First-principles data

| Crystal | Symmetry | System | Theory | Remark | Result |
|---|---|---|---|---|---|
| alpha-gallia | R-3c, #167 | N dopant on an O site, N shifted off its lattice site (interstitial-like, adjacent vacancy), net defect charge +5, no phonon scattering by carriers, direction-averaged | PBEsol (partly with r2SCAN force constants) + T-matrix and Boltzmann transport | the same calculation in r2SCAN missed its lab check on dopants that give free carriers; the defect's scattering is probably a little low | threshold defect concentration (lowering the lattice thermal conductivity at 300 K by 10%) 1.4e+19 cm⁻³; threshold defect concentration (lowering the lattice thermal conductivity at 300 K by 50%) 2.3e+20 cm⁻³ |
| zinc-blende gallium(III) antimonide | F-43m, #216 | Er dopant on a Ga site, neutral, Er relaxed off-center, resembling a vacancy-interstitial pair | r2SCAN + T-matrix and Boltzmann transport | this method missed its lab check | threshold defect concentration (lowering the lattice thermal conductivity at 300 K by 10%) 1.2e+18 cm⁻³; threshold defect concentration (lowering the lattice thermal conductivity at 300 K by 50%) 2.4e+19 cm⁻³ |
| ZnTe | F-43m | C on Zn's site, neutral | PBEsol (partly with r2SCAN force constants) + T-matrix and Boltzmann transport | the same calculation in r2SCAN missed its lab check; from a small supercell, whose images affect the defect strongly | threshold defect concentration (lowering the lattice thermal conductivity at 300 K by 10%) 7.7e+18 cm⁻³; threshold defect concentration (lowering the lattice thermal conductivity at 300 K by 50%) 1e+20 cm⁻³ |
| monoclinic hafnium dioxide | - | Er dopant on a Hf site, defects of charge -1, no scattering by free electrons or holes, mean over crystal directions | PBEsol (partly with r2SCAN force constants) + T-matrix and Boltzmann transport | the same calculation in r2SCAN missed its lab check on dopants that give free carriers; the defect's scattering is probably a little low; the host's anharmonic force constants fit less well than usual | threshold defect concentration (lowering the lattice thermal conductivity at 300 K by 10%) 3.7e+20 cm⁻³ |
| 4H-carborundum | P6_3mc, #186 | La dopant on a C site, 4H phase, La displaced from the C h site on relaxation, +3 charge state, without scattering by free carriers, isotropic average | PBEsol (partly with r2SCAN force constants) + T-matrix and Boltzmann transport | the same calculation in r2SCAN missed its lab check on dopants that give free carriers; the defect's scattering is probably a little low; from a small supercell, whose images affect the defect strongly | threshold defect concentration (lowering the lattice thermal conductivity at 300 K by 10%) 8.4e+17 cm⁻³; threshold defect concentration (lowering the lattice thermal conductivity at 300 K by 50%) 1.5e+19 cm⁻³ |
| IGZO (ZnInGaO4) | R3m, #160 | Au dopant on an In site, ordered approximant, +2 charged defect, excl. free-carrier scattering, directional avg. | r2SCAN + T-matrix and Boltzmann transport | this method missed its lab check on dopants that give free carriers; the defect's scattering is probably a little low; the change in the bonds probably reaches beyond the atoms calculated; the real, disordered material conducts heat much less well | threshold defect concentration (lowering the lattice thermal conductivity at 300 K by 50%) 9.4e+20 cm⁻³ |
| wurtzite gallium(III) nitride | P6_3mc, #186 | Cl at an interstitial site, defects of charge +1, no scattering by free electrons or holes, mean over crystal directions | PBEsol (partly with r2SCAN force constants) + T-matrix and Boltzmann transport | the same calculation in r2SCAN missed its lab check on dopants that give free carriers; the defect's scattering is probably a little low | threshold defect concentration (lowering the lattice thermal conductivity at 300 K by 10%) 2.3e+18 cm⁻³; threshold defect concentration (lowering the lattice thermal conductivity at 300 K by 50%) 3.6e+19 cm⁻³ |